DFT results

[HISS] monoclinic HfO2 in P21/c, substitutional Se impurity at the O site, at the O site with 4 Hf neighbors (average distance 2.20 Å), spin moment 0 μB in the +4 charge state and 1 μB in the +3 charge state, with the +3 charge state in a metastable structure (remark: it has rearranged away from the named sites; one charge is never the lowest (negative U); an unsure charge correction; this method missed its lab check): transition level above valence band (+4/+3) = 3.23 eV, transition level below conduction band (+4/+3) = 3.35 eV
[r2SCAN+rVV10 with PBEsol's Born charges and ε∞] (Ga, F) co-substituted perovskite CaTiO3 (1 Ga on Ti sites and 1 F on O sites per 8 formula units), lowest-energy config. found, stress = 0, SG P1, pseudocubic a ≤ b ≤ c, single domain, 0 K, const. strain (remark: this method missed its lab check; functionals disagree on how polar it is; the cell is polar, so this may be a frozen ferroelectric's response; r2SCAN+rVV10 overestimates undoped CaTiO3's permittivity): mean static permittivity = 176, static permittivity along a = 114, static permittivity along b = 180, static permittivity along c = 234
[ωB97X-D3(BJ)] gaseous GeCl3(NSi2H6)⁺, doublet, cation of: trichloro(disilylamino)germane: Hirshfeld charge on the Ge atom = 0.50 e, Hirshfeld charge on each Cl atom = -0.01 e, Hirshfeld charge on the disilylamido ligand = 0.54 e, Hirshfeld spin population on the Ge atom = 0.03, Hirshfeld spin population on each Cl atom = 0.00, Hirshfeld spin population on the disilylamido ligand = 0.93
[r2SCAN meta-GGA] non-crystalline In–Ga–Zn oxide with [In]:[Ga]:[Zn] = 2:3:1, O atom (neighbours Ga at 1.93 Å (which has 4 O), In at 2.16 Å (6 O), In at 2.18 Å (5 O), In at 2.41 Å (6 O)), pristine structure from quench run 2 (remark: not checked against measurements; a learned potential made the glass): initial-state O 1s binding-energy shift (relative to its element's mean in the defect-free film) = 0.28 eV
[DD-r2SCAN] wurtzite AlN, substitutional Zn impurity at the Al site, most stable geometry for each charge state (remark: not checked against measurements): relaxation volume (charge +1, Fermi level at the valence band top) = 4.9 Å³, relaxation volume (charge +1, Fermi level at the conduction band bottom) = 11.9 Å³, slope of the formation energy with tensile biaxial strain in the (001) plane (charge +1, Fermi level at the valence band top) = -23 meV/%, slope of the formation energy with tensile strain under uniaxial stress along [100] (charge +1, Fermi level at the valence band top, minimum over orientations) = -47 meV/%, slope of the formation energy with tensile strain under uniaxial stress along [100] (charge +1, Fermi level at the valence band top, maximum over orientations) = 11 meV/%
[RPBE] Al self-diffusion along the Σ11 (113)[1-10] symmetric tilt grain boundary in fcc Al (remark: the same calculation in r2SCAN missed its lab check; may depend on the cell's width): activation energy in the easiest direction minus the bulk's = -0.47 eV
[PBEsol on r2SCAN+rVV10 geometries] the 180° domain wall on (10-10) in wurtzite Al0.667Zn0.167Ti0.167N, the zigzag inversion boundary IDB*, one random arrangement of 216 sites (remark: not checked against measurements): wall energy = 191 mJ/m², mean barrier for the wall to move one step, held flat = 345 mJ/m²
[r2SCAN on HSE06 geometries] InGaZnO4 (indium gallium zinc oxide) in P2/m, F–Al defect pair (F_i–Al_Ga), Ga and Zn ordered in rows, charge +2, spin 3/2, about C1 symmetry, nucleus: F with 1 Al at 1.84 Å and 2 Zn at 2.01 to 2.03 Å, part of the defect, 2.28 Å from the atom with the most spin (remark: in a test radical the isotropic part was over 25% off the all-electron value): isotropic ¹⁹F hyperfine coupling a = -0.06 MHz, axial ¹⁹F hyperfine coupling b (A∥ = a + 2b) = -12.0 MHz
[r2SCAN ΔSCF on HSE06 geometries] heterostructure of SiO2 on 4H-SiC with (11-20) substrate orientation, C atom (bonded to 4 Si at 1.85 to 2.12 Å; 3.0 Å from the defect's centre; 5.2 Å into the 4H-SiC from the interface) at a C vacancy (charge -2; 3.8 Å into the 4H-SiC from the interface) in a stack (remark: atoms' shifts narrowly missed their lab check; one small model of the interface): core-level C 1s binding-energy shift (relative to the mean line inside the 4H-SiC without the defect) = -1.35 eV
[r2SCAN+rVV10] GaN(0001), with three Cl for every four top Ga atoms, etch step *GaCl + *N + HF(g) + HF(g) → *GaCl-F + *N-H + HF(g) (HF splitting its H-F bond over GaCl and N, with a second HF as the proton's relay), at a site where one N atom starts bonded to Ga at 1.93, Ga at 1.94, Ga at 1.95, Ga at 1.98 Å, 1.05 nm² cell (remark: not checked against measurements; other bonds change too; the polar slab has an unscreened field; the product isn't quite the equation's): reaction energy (from the separated reactants to the separated products) = 0.50 eV, reaction energy (from the separated reactants to the adsorbed products, before desorption) = 0.30 eV
[HSE06 hybrid DFT] sapphire (Al2O3), substitutional Cr impurity at the Al site, overall spin moment 2 μB when the defect charge is +1, 3 μB when it is 0: mass-weighted displacement ΔQ between the charge states (+1/0) = 0.94 amu^½ Å, largest displacement of an atom between the charge states (+1/0) = 0.09 Å
[BEEF-vdW on rev-vdW-DF2 geometries] bare Mo(110), ordered monolayer of the thiol C6H5F9S (R-SH → RS* + ½ H2, R = 1H,1H,2H,2H-perfluorohexyl), 2.38 molecules per nm², 1 per cell (remark: not checked against measurements): reaction energy per molecule (from the uncoated surface and the gas, negative if favourable) = -2.62 eV, work function of the uncoated surface = 4.79 eV
[GGA-PBEsol] Ta6/Ti(0001), lowest-energy 3D or upright configuration (remark: the program warned about an electronic state; the slab's magnetism may be an artefact): shortest Ta-Ta distance within the cluster = 2.62 Å, shortest distance to a surface Ti atom = 2.51 Å, net Hirshfeld spin moment on the cluster = 0.0 μB, adhesion energy against the free cluster frozen in this shape (positive if bound) = 20.61 eV
[HSE06 on r2SCAN geometries] amorphous In-Ga-Zn oxide (In:Ga:Zn = 1:1:2), In atom (neighbours O at 2.11, 2.11, 2.19, 2.23 and 2.32 Å; nearest metal Zn at 2.95 Å; 2.37 Å from the defect) at an O vacancy (charge +1; the missing O was bonded to 3 In and 1 Zn; nearest metals In at 2.0 Å, Zn at 2.0 Å, In at 2.4 Å, In at 2.8 Å and Zn at 3.7 Å) (remark: not checked against measurements; a learned potential made the glass; this method's Ga and In couplings were 30 to 70% too small in two measured radicals; the isotropic part lacks core polarization; this form is never the stable one in HSE06): isotropic ¹¹⁵In hyperfine coupling = 325 MHz, principal ¹¹⁵In hyperfine value (smallest in size) = 311 MHz, principal ¹¹⁵In hyperfine value (middle in size) = 312 MHz, principal ¹¹⁵In hyperfine value (largest in size) = 351 MHz
[HSE06 on r2SCAN geometries] Sn-doped Si (Fd-3m, 3.12 at.% substitutional Sn, 1.5×10²¹ cm⁻³), periodic neutral impurities, r2SCAN lattice of the undoped host, spin-orbit coupling neglected (remark: this method missed its lab check): computed change in the band gap on doping (between the host-like band edges) = -0.070 eV
[GGA-PBEsol] BaCuSb in P63/mmc, r2SCAN structure (remark: without dispersion, so weakly bound layers or chains may lie too far apart; it has a gap, or nearly one, in some functional, so may be no metal): mean Fermi velocity = 4.17 ×10⁵ m/s